ωB97M-V/SMD//B3LYP-D4 gives the aqueous cleavage of the Ge-O bond of Ge(GeH3)2(OH)-OGeH3 (a cluster model of germanium's native oxide) by HF2⁻ (3 further explicit waters, etchant at 1 mol/L, associative path) (remark: this method missed its lab check) a Gibbs free energy of the reactant complex relative to the separated reactants at 25 °C of 17.6 kJ/mol, a Gibbs free energy of the first transition state (Ge-F bond formation and H transfer) relative to the separated reactants at 25 °C of 41.7 kJ/mol, a G_rel of the intermediate (adduct, 25 °C, separated reactants as reference) of 30.5 kJ/mol and a G(product complex) − G(separated reactants) at 25 °C of 25.1 kJ/mol. r2SCAN-D4/SMD//B3LYP-D4 predicts that HF-mediated Si–N bond breaking with H3O⁺ participation in the Si(OH)3-N(SiH3)2 cluster model of SiN_x in aqueous media (3 further explicit waters, etchant at 1 mol/L, its parts already together, associative path) (remark: this method missed its lab check) has a Gibbs free energy of the reactant complex relative to the separated reactants at 25 °C of 16.7 kJ/mol. LC-ωPBE-D3(BJ)/SMD//B3LYP-D4 predicts that the aqueous cleavage of the Si-O bond of Si(OH)3-OSi(OH)2F (a cluster model of SiO2) by HF2⁻ (3 further explicit waters, etchant at 1 mol/L, associative path) (remark: this method missed its lab check) has a Gibbs free energy of the reactant complex relative to the separated reactants at 25 °C of -1.9 kJ/mol, a G_rel of the 1st TS (forming Si–F bond, 25 °C, zero at separated reactants) of 50.8 kJ/mol, a G_rel of the intermediate (adduct, 25 °C, separated reactants as reference) of 19.3 kJ/mol, a ΔG(TS2, Si–O cleavage + H transfer) vs. separated reactants at 25 °C of 31.3 kJ/mol and a G(product complex) − G(separated reactants) at 25 °C of 8.2 kJ/mol. LC-ωPBE-D3(BJ)/SMD//B3LYP-D4 gives the aqueous cleavage of the Si-H bond of Si(OH)-H on an edge of a ten-atom cage cut from silicon and capped with H, as on a (100) face (a cluster model of silicon) by acid hydrolysis with H3O⁺ (3 further explicit waters, etchant at 1 mol/L, direct path with no adduct) (remark: this method missed its lab check; probably too high, as the hydronium must stay beside the bond) a Gibbs free energy of the reactant complex relative to the separated reactants at 25 °C of 27.4 kJ/mol, a transition-state Gibbs energy with respect to the separated reactants at 25 °C (Si-O bond forming, Si-H bond breaking, hydrogen transfer) of 115.4 kJ/mol and a G(product complex) − G(separated reactants) at 25 °C of -35.9 kJ/mol.